Calculated properties

binary-encounter-Bethe (BEB) theory on Hartree-Fock orbitals with an ωB97M-V threshold predicts that gaseous Os(OH)4 (name: tetrahydroxoosmium) (remark: not checked against measurements; its ionization threshold is unsure; a ground state's spin is unsure) has a total electron impact ionisation cross-section at 10 eV of 0.0379 Å² and a total electron impact ionisation cross-section at 12 eV of 0.158 Å².
binary-encounter-Bethe (BEB) theory on Hartree-Fock orbitals with an ωB97M-V threshold gives gaseous InMe2(OtBu) (name: (tert-butoxo)dimethylindium) (remark: not checked against measurements) a total electron impact ionisation cross-section at 10 eV of 0.139 Å².